First-principles data

NbCo2Cu (space group Fm-3m), substitutional Au impurity at the Cu site (AuCu), 1 of 8 replaced by LAK (remark: doubtful: it includes the strain energy of another functional's geometry) → energy of substitution 0.5 eV
Mn3Ru2CoAs3 (space group Amm2), (010) surface, 22.0 Å film by r²SCAN → net spin moment 1.4 μ_B/atom
LiCaAs (space group Pnma), (001) surface, 11.8 Å film by HSE06 → γ_surf 0.8 J/m2
CsRbBr2F2 (space group I4mm) by PET-MAD-S 1.6 (machine-learned potential) → ΔEf -2.0 eV atom⁻¹
AgCdGaSe3 (space group Cc) by mTASK → theoretical VBM–CBM gap 1.2 eV
MgSiPAs (space group Cc) by GGA-PBEsol (remark: without LO-TO splitting) → highest-frequency Γ mode without LO–TO splitting 471 cm-1
SrLaAg2Ge2 (space group P-3m1) by HSE06 (remark: doubtful: it includes the strain energy of another functional's geometry) → ΔEf -0.6 eV atom⁻¹
Co4SiGe (space group Pmc2_1), neutral Co-on-Si antisite defect (CoSi), 24-atom simulation cell by GGA-PBEsol → electronic density of states near the Fermi level (within about 0.4 eV) 1.026 states/eV per atom, spin polarisation in the vicinity of the Fermi level -21.84 %, net spin magnetization integrated over the cell 11.35 μB, largest on-site spin moment 1.724 μB
YRu4P2 (space group P42/mnm), Os substituting for Ru, 1 in 16 by r²SCAN+rVV10 → electronic density of states near the Fermi level (within about 0.4 eV) 0.705 states/eV per atom
Zr4C2TeSe (space group P-6m2), substitutional Sn impurity at the Zr site (SnZr) (site 1 of 2), 1 of 16 replaced by r²SCAN → a 3.532 Å, c 13.05 Å, mean distance between the dopant and its 3 nearest neighbours 2.408 Å, lattice volume change on a per-atom basis 1.516 %
Ru4FeAl5 (space group P4/mmm) by GGA-PBEsol → elastic tensor component C13 155.4 GPa, elastic tensor component C33 324.3 GPa, elastic tensor component C44 134.6 GPa, largest on-site spin moment 0.963 μB, Poisson's ratio νH in the Hill approximation 0.272, polycrystalline P-wave velocity 6.802 km s⁻¹
MgPt2Si2 (space group C2/m), neutral vacancy on the Pt sublattice (VPt), 30-atom simulation cell by GGA-PBEsol → electronic density of states near the Fermi level (within about 0.4 eV) 0.294 states/eV per atom
alpha-quartz GeO2 (space group P3121), Cd substituting for Ge, 16.7% Cd by PBEsol+SOC → theoretical largest Eg near the Fermi energy 2.329 eV, theoretical HOMO-LUMO energy gap ΔEHL 0.172 eV; vs experiment: undoped GeO2 (hexagonal, quartz type, P3121): band gap = 6.6 eV
ε-FeSi (space group P213), (001) surface, 4.4 Å film by MACE-MPA-0 (machine-learned potential) → γ_surf 2.1 J/m2
Ca6ZnAl (space group I4/mmm) by r²SCAN → ΔEf -0.1 eV atom⁻¹
BaNi3 (space group R-3m), (10-10) surface, 11.7 Å film by r²SCAN → γ_surf 1.4 J/m2